First-principles data

When MgCdF4 (space group I41md) is calculated with TPSSh, the theoretical Eg is 5.5 eV.

When rhombohedral CuHf₂V₃ (space group R-3m) is calculated with MACE-MPA-0 (machine-learned potential), the Hill-averaged shear modulus GH is 37.74 GPa, the Young's modulus (Voigt–Reuss–Hill average) is 102.7 GPa, the elastic modulus C11 is 166.2 GPa, the elastic modulus C12 is 113.8 GPa, the elastic modulus C13 is 83.92 GPa and the elastic modulus C33 is 206.9 GPa.

We ran OFR2 on hexagonal SeZr (space group P6₃/mmc) (remark: doubtful) and found that its average electron speed at the Fermi level is 3.749 10⁵ m/s.

When tetragonal CuInSn₂ (space group P4/mmm) is calculated with PBEsol, the bulk elastic modulus is 62 GPa.

We ran PBEsol+DMFT on Heusler AlCo₂Nb (space group Fm-3m) (+1.6% biaxial strain in (001), no Poisson relaxation) and found that its largest persistent d-electron local moment in the paramagnet is 0.619 Bohr magnetons, its largest instantaneous d-shell magnetic moment is 1.713 Bohr magnetons and its mass enhancement m*/m is 2.191.

When CsNa2YCl6 (space group R3) is calculated with HSE06, the theoretical minimum direct band gap is 6.615 eV.

When monoclinic NiV (space group P2₁/m) (uniaxial [010] strain of -1.6%) is calculated with HSE12s, the theoretical Eg is 0.0 eV.

We ran PBEsol on orthorhombic In₂S₂Se (space group Immm) and found that its bulk elastic modulus is 49 GPa.

We ran PBEsol on trigonal F₆LiNaSn (space group P312) (with the lattice vectors of NaLiTiF₆) (remark: without LO-TO splitting) and found that its highest-frequency Γ mode without LO–TO splitting is 571 cm⁻¹.

When trigonal AgF₆GaRb₂ (space group P-3m1) is calculated with LDA, the volume per atom is 17 A^3/atom.

When orthorhombic MoNi (space group Pmma) is calculated with optB88-vdW, the frequency of the lowest Γ-point optical mode (negative values denote imaginary frequencies) is 65.36 cm⁻¹.

We ran r2SCAN on cubic CaMg₃ (space group Fm-3m) and found that its ρ(300 K) is 12 μΩ-cm.

When CaCu3B2 (space group P6/mmm) is calculated with PBEsol, the bulk elastic modulus is 141 GPa.

When rhombohedral Cd₃S₂Se (space group R3m) is calculated with r2SCAN, the frequency of the lowest Γ-point optical mode (negative values denote imaginary frequencies) is 33.77 cm⁻¹.

Experimentally, Mn2P (hexagonal, P-62m) has an ordered moment of 1.68 μB (for Mn, 4.2 K, Mn II site). When tetragonal Mn₂P (space group P4/nmm) is calculated with PBEsol (remark: not the ground state), the elastic modulus C13 is 99.29 GPa, the elastic modulus C33 is 344.8 GPa, the elastic modulus C44 is 102.4 GPa, the maximum spin magnetic moment on a single atom is 2.151 Bohr magnetons and the Poisson's ratio (Hill) is 0.295.

When orthorhombic Cu₂GeSeTe₂ (space group Cmc2₁) is calculated with LDA (remark: doubtful: it includes the strain energy of another functional's geometry), the formation enthalpy is -0.1 eV atom⁻¹.

In experiments on unstrained Ru (hcp, P63/mmc), a = 2.699, c = 4.273 Å. In experiments on unstrained Ru (hexagonal, P63/mmc), the density is 12.41 g/cm³ (293 K). When hcp Ru (uniaxial [1-100] strain of +1%) is calculated with r2SCAN, the unit cell dimension a is 2.720 Å, the unit-cell parameter c is 4.259 Å, the crystal density is 12.38 g/cm^3, the ⟨dNN⟩ is 2.642 Å, the shortest Ru nearest-neighbour distance is 2.642 Å and the d_max from Ru to its first coordination shell is 2.720 Å.

We ran r2SCAN+D3(BJ) on trigonal GaSe₃Sn (space group P-31m) and found that its theoretical minimum direct band gap is 0.732 eV.

We ran r2SCANh on Cd2MnS3 (space group P63mc) (remark: not the ground state) and found that its maximum spin magnetic moment on a single atom is 4.508 Bohr magnetons.

We ran HSE06 on monoclinic Al₂Cu₃NiO₆ (space group C2/m) and found that its volume per atom is 10 A^3/atom.

When trigonal HfLaNbO₆ (space group P-31c) is calculated with SevenNet-0 (machine-learned potential), the formation enthalpy is -3.2 eV atom⁻¹.

When tetragonal Cu₂GaInSe₄ (space group I-42m) is calculated with r2SCAN, the maximum zone-centre vibrational frequency of the computational cell is 250.7 cm⁻¹.

When V2TaSn (space group Cmcm) (-2.25% biaxial strain in the (001) plane) is calculated with BEEF-vdW, the average DOS within approximately ±0.2 eV of the Fermi level is 0.949 states/eV per atom, the E_strain is 16.39 meV/atom and the average of the two in-plane principal stresses (tension taken as positive) is -7.021 GPa.

When monoclinic AsBa₂Cl₂SbSr₂ (space group P2/m) is calculated with PBEsol, the Debye characteristic temperature from elastic data is 191.3 K.